DFT results

amorphous 2:1:1 indium-gallium-zinc oxide, O atom (bonded to 2 In and 1 Zn; to 3 In and 1 Zn without the defect; 2.06 Å from the defect) at interstitial H (charge +1; as a hydroxyl; nearest metals Zn at 2.6 Å, In at 2.7 Å, In at 3.0 Å, In at 3.0 Å and In at 3.0 Å) / r²SCAN (remark: not checked against measurements; a learned potential made the glass; includes a lasting rearrangement of the glass; without the cell's charged background, about 0.2 eV higher per unit of positive charge; with the core hole its sign may differ) / ΔE<sub>B</sub>(O 1s, initial state) with respect to the pristine-film O average -0.88 eV / O 1s binding energy shift without final-state effects, relative to the same atom in the absence of the defect -0.42 eV
amorphous Ga-Zn oxide (Ga:Zn = 1:1), O atom (bonded to 2 Ga and 2 Zn; 3.91 Å from the defect) at interstitial H (charge +1; as a hydroxyl; nearest metals Zn at 2.4 Å, Zn at 2.4 Å, Zn at 2.6 Å, Ga at 2.7 Å and Zn at 2.7 Å) / r²SCAN (remark: not checked against measurements; a learned potential made the glass; includes a lasting rearrangement of the glass; without the cell's charged background, about 0.2 eV higher per unit of positive charge; with the core hole its sign may differ) / ΔE<sub>B</sub>(O 1s, initial state) with respect to the pristine-film O average 0.17 eV / O 1s binding energy shift without final-state effects, relative to the same atom in the absence of the defect -0.05 eV
amorphous In-Ga-Zn oxide (In:Ga:Zn = 1:2:1), O atom (bonded to 2 Ga and 2 Zn; 3.00 Å from the defect) at interstitial H (charge -1; as H on metal; nearest metals Zn at 1.6 Å, Zn at 1.8 Å, Zn at 2.9 Å, In at 3.3 Å and Ga at 3.5 Å) / r²SCAN (remark: not checked against measurements; a learned potential made the glass; usually not the lowest form at this charge; includes a lasting rearrangement of the glass; without the cell's charged background, about 0.2 eV higher per unit of positive charge; with the core hole its sign may differ) / ΔE<sub>B</sub>(O 1s, initial state) with respect to the pristine-film O average 0.75 eV / O 1s binding energy shift without final-state effects, relative to the same atom in the absence of the defect -0.10 eV
amorphous 1:4:1 indium-gallium-zinc oxide, O atom (bonded to 1 In and 2 Ga; 3.09 Å from the defect) at an O vacancy (charge +2; the missing O was bonded to 3 Ga; nearest metals Ga at 1.7 Å, Ga at 2.3 Å, Ga at 2.3 Å, Ga at 3.4 Å and Ga at 3.6 Å) / r²SCAN (remark: not checked against measurements; a learned potential made the glass; without the cell's charged background, about 0.2 eV higher per unit of positive charge; with the core hole its sign may differ) / ΔE<sub>B</sub>(O 1s, initial state) with respect to the pristine-film O average 0.32 eV / O 1s binding energy shift without final-state effects, relative to the same atom in the absence of the defect 0.11 eV
amorphous InGaO_x (In/Ga = 2/1), O atom (bonded to 1 In and 2 Ga; 2.61 Å from the defect) at interstitial H (charge -1; as a hydroxyl; nearest metals Ga at 2.3 Å, Ga at 2.4 Å, In at 2.6 Å, In at 2.8 Å and Ga at 3.0 Å) / r²SCAN (remark: not checked against measurements; a learned potential made the glass; it may ionize in a larger cell; metals trap two of the electrons, and in HSE06 such forms are almost never as stable as charge +1; includes a lasting rearrangement of the glass; without the cell's charged background, about 0.2 eV higher per unit of positive charge; with the core hole its sign may differ) / ΔE<sub>B</sub>(O 1s, initial state) with respect to the pristine-film O average -0.24 eV / O 1s binding energy shift without final-state effects, relative to the same atom in the absence of the defect -0.21 eV
amorphous InZnO_x (In/Zn = 2/1), O atom (bonded to 2 In and 1 Zn; to 2 In and 2 Zn without the defect; 2.54 Å from the defect) at an O vacancy holding one H (charge +1; as H on metal; the missing O was bonded to 3 In and 1 Zn; nearest metals Zn at 2.0 Å, In at 2.1 Å, In at 2.2 Å, In at 2.8 Å and In at 3.5 Å) / r²SCAN (remark: not checked against measurements; a learned potential made the glass; without the cell's charged background, about 0.2 eV higher per unit of positive charge; with the core hole its sign may differ) / ΔE<sub>B</sub>(O 1s, initial state) with respect to the pristine-film O average 0.05 eV / O 1s binding energy shift without final-state effects, relative to the same atom in the absence of the defect 0.05 eV
amorphous InZnO_x (In/Zn = 1/2), O atom (bonded to 3 Zn; to 4 Zn without the defect; 2.73 Å from the defect) at interstitial H (charge -1; as H on metal; nearest metals Zn at 1.7 Å, In at 2.0 Å, Zn at 2.7 Å, In at 2.8 Å and Zn at 2.9 Å) / r²SCAN (remark: not checked against measurements; a learned potential made the glass; usually not the lowest form at this charge; includes a lasting rearrangement of the glass; without the cell's charged background, about 0.2 eV higher per unit of positive charge; with the core hole its sign may differ) / ΔE<sub>B</sub>(O 1s, initial state) with respect to the pristine-film O average -0.51 eV / O 1s binding energy shift without final-state effects, relative to the same atom in the absence of the defect -0.35 eV
amorphous InGaO_x (In/Ga = 1/2), O atom (bonded to 2 In and 1 Ga; 3.77 Å from the defect) at an O vacancy (charge +2; the missing O was bonded to 2 Ga; nearest metals Ga at 2.2 Å, Ga at 2.7 Å, Ga at 2.9 Å, In at 3.4 Å and In at 3.5 Å) / r²SCAN (remark: not checked against measurements; a learned potential made the glass; without the cell's charged background, about 0.2 eV higher per unit of positive charge; with the core hole its sign may differ) / ΔE<sub>B</sub>(O 1s, initial state) with respect to the pristine-film O average -0.13 eV / O 1s binding energy shift without final-state effects, relative to the same atom in the absence of the defect 0.03 eV
amorphous Ga-Zn oxide (Ga:Zn = 2:1), O atom (bonded to 2 Ga and 1 Zn; 2.58 Å from the defect) at an O vacancy (charge +2; the missing O was bonded to 2 Ga and 1 Zn; nearest metals Zn at 1.8 Å, Ga at 2.1 Å, Ga at 2.6 Å, Zn at 3.0 Å and Ga at 3.3 Å) / r²SCAN (remark: not checked against measurements; a learned potential made the glass; without the cell's charged background, about 0.2 eV higher per unit of positive charge; with the core hole its sign may differ) / ΔE<sub>B</sub>(O 1s, initial state) with respect to the pristine-film O average 0.17 eV / O 1s binding energy shift without final-state effects, relative to the same atom in the absence of the defect 0.65 eV
glassy Ga<sub>2</sub>O<sub>3</sub>, O atom (bonded to 3 Ga; 2.66 Å from the defect) at interstitial H (charge -1; as a hydroxyl; nearest metals Ga at 2.4 Å, Ga at 2.5 Å, Ga at 2.6 Å, Ga at 2.6 Å and Ga at 2.9 Å) / r²SCAN (remark: not checked against measurements; a learned potential made the glass; metals trap two of the electrons; includes a lasting rearrangement of the glass; without the cell's charged background, about 0.2 eV higher per unit of positive charge; with the core hole its sign may differ) / ΔE<sub>B</sub>(O 1s, initial state) with respect to the pristine-film O average -0.18 eV / O 1s binding energy shift without final-state effects, relative to the same atom in the absence of the defect -0.23 eV
amorphous InGaO_x (In/Ga = 1/5), O atom (bonded to 3 Ga; 2.26 Å from the defect) at interstitial H (charge -1; as H on metal; nearest metals Ga at 1.6 Å, Ga at 1.9 Å, Ga at 2.6 Å, Ga at 2.9 Å and Ga at 3.0 Å) / r²SCAN (remark: not checked against measurements; a learned potential made the glass; usually not the lowest form at this charge; without the cell's charged background, about 0.2 eV higher per unit of positive charge; with the core hole its sign may differ) / ΔE<sub>B</sub>(O 1s, initial state) with respect to the pristine-film O average -0.10 eV / O 1s binding energy shift without final-state effects, relative to the same atom in the absence of the defect -0.18 eV
amorphous GaZnO_x (Ga/Zn = 1/5), O atom (bonded to 1 Ga and 2 Zn; 3.17 Å from the defect) at an O vacancy holding one H (charge -1; as H on metal; the missing O was bonded to 4 Zn; nearest metals Zn at 1.6 Å, Zn at 1.8 Å, Zn at 1.8 Å, Zn at 2.5 Å and Zn at 3.4 Å) / r²SCAN (remark: not checked against measurements; a learned potential made the glass; metals trap two of the electrons, and in HSE06 such forms are almost never as stable as charge +1; without the cell's charged background, about 0.2 eV higher per unit of positive charge; with the core hole its sign may differ) / ΔE<sub>B</sub>(O 1s, initial state) with respect to the pristine-film O average -0.08 eV / O 1s binding energy shift without final-state effects, relative to the same atom in the absence of the defect 0.03 eV
amorphous 2:3:1 indium-gallium-zinc oxide, O atom (bonded to 1 In, 1 Ga and 2 Zn; 3.19 Å from the defect) at interstitial H (charge -1; as a hydroxyl; nearest metals Ga at 2.4 Å, Ga at 2.8 Å, Zn at 2.8 Å, In at 2.9 Å and In at 3.1 Å) / r²SCAN (remark: not checked against measurements; a learned potential made the glass; it may ionize in a larger cell; metals trap two of the electrons, and in HSE06 such forms are almost never as stable as charge +1; includes a lasting rearrangement of the glass; without the cell's charged background, about 0.2 eV higher per unit of positive charge; with the core hole its sign may differ) / ΔE<sub>B</sub>(O 1s, initial state) with respect to the pristine-film O average -0.01 eV / O 1s binding energy shift without final-state effects, relative to the same atom in the absence of the defect -0.08 eV
amorphous In-Ga-Zn oxide (In:Ga:Zn = 2:1:3), O atom (bonded to 1 In and 3 Zn; 3.58 Å from the defect) at interstitial H (charge +1; as a hydroxyl; nearest metals Zn at 2.4 Å, Zn at 2.5 Å, Zn at 2.6 Å, Ga at 2.9 Å and Zn at 3.2 Å) / r²SCAN (remark: not checked against measurements; a learned potential made the glass; includes a lasting rearrangement of the glass; without the cell's charged background, about 0.2 eV higher per unit of positive charge; with the core hole its sign may differ) / ΔE<sub>B</sub>(O 1s, initial state) with respect to the pristine-film O average 0.34 eV / O 1s binding energy shift without final-state effects, relative to the same atom in the absence of the defect -0.17 eV
glassy InGaZnO<sub>4</sub>, O atom (bonded to 2 In, 1 Ga and 1 Zn; 3.19 Å from the defect) at an O vacancy with one H 3.5 Å away (charge -1; as H on metal; the missing O was bonded to 3 In and 1 Zn; the metals nearest to the vacant site are Zn at 1.5 Å, Zn at 1.7 Å, Zn at 1.8 Å, Zn at 2.4 Å and Zn at 3.2 Å) / r²SCAN (remark: not checked against measurements; a learned potential made the glass; metals trap two of the electrons, and in HSE06 such forms are almost never as stable as charge +1; includes a lasting rearrangement of the glass; without the cell's charged background, about 0.2 eV higher per unit of positive charge; with the core hole its sign may differ) / ΔE<sub>B</sub>(O 1s, initial state) with respect to the pristine-film O average 0.18 eV / O 1s binding energy shift without final-state effects, relative to the same atom in the absence of the defect -0.06 eV
amorphous InGaO_x (In/Ga = 3/1), O atom (neighbours In at 2.06 Å (which has 5 O), In at 2.14 Å (5 O), In at 2.14 Å (5 O)), defect-free, melt-quenched sample 8 / r²SCAN (remark: not checked against measurements; a learned potential made the glass) / ΔE<sub>B</sub>(O 1s, initial state) with respect to the pristine-film O average -0.27 eV
amorphous GaZnO_x (Ga/Zn = 5/1), O atom (bonded to 3 Ga; 2.79 Å from the defect) (the lower in shift of 2 such) at an O vacancy holding one H (charge +1; as H on metal; the missing O was bonded to 3 Ga; nearest metals Ga at 1.7 Å, Ga at 2.3 Å, Ga at 2.5 Å, Ga at 2.9 Å and Ga at 3.3 Å) / r²SCAN (remark: not checked against measurements; a learned potential made the glass; without the cell's charged background, about 0.2 eV higher per unit of positive charge; with the core hole its sign may differ) / ΔE<sub>B</sub>(O 1s, initial state) with respect to the pristine-film O average -0.25 eV / O 1s binding energy shift without final-state effects, relative to the same atom in the absence of the defect -0.07 eV
amorphous 4:1:1 indium-gallium-zinc oxide, O atom (bonded to 4 In; 3.73 Å from the defect) at an O vacancy holding one H (charge +1; as H on metal; the missing O was bonded to 4 In; nearest metals In at 2.1 Å, In at 2.2 Å, In at 2.3 Å, In at 2.8 Å and In at 3.8 Å) / r²SCAN (remark: not checked against measurements; a learned potential made the glass; without the cell's charged background, about 0.2 eV higher per unit of positive charge; with the core hole its sign may differ) / ΔE<sub>B</sub>(O 1s, initial state) with respect to the pristine-film O average 0.16 eV / O 1s binding energy shift without final-state effects, relative to the same atom in the absence of the defect 0.01 eV
amorphous 10:1:1 indium-gallium-zinc oxide, O atom (bonded to 2 In and 1 Ga; 3.57 Å from the defect) at interstitial H (charge +1; as a hydroxyl; nearest metals In at 2.8 Å, Zn at 2.8 Å, In at 2.9 Å, Ga at 3.4 Å and In at 3.7 Å) / r²SCAN (remark: not checked against measurements; a learned potential made the glass; includes a lasting rearrangement of the glass; without the cell's charged background, about 0.2 eV higher per unit of positive charge; with the core hole its sign may differ) / ΔE<sub>B</sub>(O 1s, initial state) with respect to the pristine-film O average 0.29 eV / O 1s binding energy shift without final-state effects, relative to the same atom in the absence of the defect -0.10 eV
amorphous GaZnO_x (Ga/Zn = 1/2), O atom (bonded to 4 Zn; 2.96 Å from the defect) at an O vacancy (charge +2; the missing O was bonded to 4 Zn; nearest metals Zn at 1.9 Å, Zn at 2.1 Å, Zn at 2.4 Å, Zn at 3.0 Å and Zn at 3.3 Å) / r²SCAN (remark: not checked against measurements; a learned potential made the glass; without the cell's charged background, about 0.2 eV higher per unit of positive charge; with the core hole its sign may differ) / ΔE<sub>B</sub>(O 1s, initial state) with respect to the pristine-film O average 0.24 eV / O 1s binding energy shift without final-state effects, relative to the same atom in the absence of the defect 0.14 eV
amorphous In-Ga-Zn oxide (In:Ga:Zn = 3:1:2), O atom (bonded to 3 In and 1 Zn; 2.81 Å from the defect) at an O vacancy with one H 2.8 Å away (charge -1; as H on metal; the missing O was bonded to 1 In, 1 Ga and 2 Zn; the metals nearest to the vacant site are Ga at 1.5 Å, In at 1.8 Å, Zn at 2.7 Å, Zn at 2.9 Å and Zn at 3.0 Å) / r²SCAN (remark: not checked against measurements; a learned potential made the glass; it may ionize in a larger cell; metals trap two of the electrons, and in HSE06 such forms are almost never as stable as charge +1; without the cell's charged background, about 0.2 eV higher per unit of positive charge; with the core hole its sign may differ) / ΔE<sub>B</sub>(O 1s, initial state) with respect to the pristine-film O average -0.16 eV / O 1s binding energy shift without final-state effects, relative to the same atom in the absence of the defect -0.38 eV
amorphous 3:2:1 indium-gallium-zinc oxide, O atom (bonded to 3 In and 1 Ga; 2.98 Å from the defect) at an O vacancy (charge +2; the missing O was bonded to 3 In and 1 Ga; nearest metals In at 2.3 Å, In at 2.4 Å, Ga at 2.4 Å, In at 2.5 Å and Ga at 3.7 Å) / r²SCAN (remark: not checked against measurements; a learned potential made the glass; without the cell's charged background, about 0.2 eV higher per unit of positive charge; with the core hole its sign may differ) / ΔE<sub>B</sub>(O 1s, initial state) with respect to the pristine-film O average 0.72 eV / O 1s binding energy shift without final-state effects, relative to the same atom in the absence of the defect 0.55 eV
amorphous 5:1:6 indium-gallium-zinc oxide, O atom (bonded to 3 In; 3.69 Å from the defect) at interstitial H (charge -1; as a hydroxyl; nearest metals Zn at 2.6 Å, In at 2.7 Å, Ga at 2.8 Å, In at 2.9 Å and In at 2.9 Å) / r²SCAN (remark: not checked against measurements; a learned potential made the glass; it may ionize in a larger cell; metals trap two of the electrons, and in HSE06 such forms are almost never as stable as charge +1; without the cell's charged background, about 0.2 eV higher per unit of positive charge; with the core hole its sign may differ) / ΔE<sub>B</sub>(O 1s, initial state) with respect to the pristine-film O average -0.07 eV / O 1s binding energy shift without final-state effects, relative to the same atom in the absence of the defect 0.04 eV
amorphous InZnO_x (In/Zn = 1/5), O atom (bonded to 1 In and 3 Zn; 2.74 Å from the defect) at interstitial H (charge -1; as a hydroxyl; nearest metals Zn at 2.3 Å, Zn at 2.3 Å, Zn at 2.5 Å, Zn at 2.5 Å and In at 2.6 Å) / r²SCAN (remark: not checked against measurements; a learned potential made the glass; it may ionize in a larger cell; metals trap two of the electrons, and in HSE06 such forms are almost never as stable as charge +1; without the cell's charged background, about 0.2 eV higher per unit of positive charge; with the core hole its sign may differ) / ΔE<sub>B</sub>(O 1s, initial state) with respect to the pristine-film O average -0.09 eV / O 1s binding energy shift without final-state effects, relative to the same atom in the absence of the defect -0.15 eV